First-principles data

Within DFT-r2SCAN, NbRuV in P4/nmm is found to have a volume of 15.0 Å³/atom.
Within r²SCAN+rVV10, Na2HgAuBr6 in P1 is found to have a sizes of spin moments (with spin-orbit coupling, Au) of 0.37 μB.